DFT results

1. clean silicon (001) surface with a 2×1 reconstruction, reaction GeH4(g) → GeH3* + H* (dissociative adsorption) at neighbouring atoms of two dimers in one row (bare Si and bare Si), 2.36 nm² cell: transition-state theory on r2SCAN+rVV10 (remark: this method missed its lab check on barriers) log10 of the reaction rate per free site in s⁻¹ from the gas at 1 Torr and 400 °C 3.9, log10 of the reaction rate per free site in s⁻¹ from the gas at 1 Torr and 600 °C 3.7, log10 of the reaction rate per free site in s⁻¹ from the gas at 1 Torr and 800 °C 3.6, log10 of the reaction rate per free site in s⁻¹ from the gas at 1 Torr and 1000 °C 3.6, log10 of the rate constant in s⁻¹ from the adsorbed state at 400 °C 10.4, log10 of the rate constant in s⁻¹ from the adsorbed state at 600 °C 10.8
2. (101) surface of α-cristobalite SiO2 with 4.9 F/nm², ligand transfer F* + HI → I* + HF, which hands I to a top Si atom (originally bonded to 3 O and 1 F), 1.63 nm² cell: transition-state theory on RPBE//r2SCAN+rVV10 (remark: r2SCAN+rVV10 missed its lab check on barriers) log10 of the reaction rate per free site (s⁻¹) from the gas at 1 Torr and 150 °C -21.9, log10 of the reaction rate per free site (s⁻¹) from the gas at 1 Torr and 250 °C -17.2, log10 of the reaction rate per free site (s⁻¹) from the gas at 1 Torr and 350 °C -14.0